Within transition-state theory on optB88-vdW//r2SCAN+rVV10, the reaction Hf(NMe2)4 → C8H23HfN4* + H* (by C-H scission; Hf(NMe2)4 = tetrakis(dimethylamido)hafnium) on NiAl(110) (clean surface) (supercell area 0.92 nm², p_gas = 10 Pa) (remark: r2SCAN+rVV10 missed its lab check on sticking probabilities; crowded by its periodic images; with estimated vibrations) is found to have an Arrhenius activation energy for reaction from the adsorbed state (250 °C) of 0.98 eV, a decadic logarithm of the rate coefficient in s⁻¹ for reaction out of the adsorbed state at 250 °C of 3.5, a log10 of the reverse rate constant in s⁻¹ at 250 °C of 7.9 and a log10 of the reactive sticking coefficient at 250 °C of 0.0.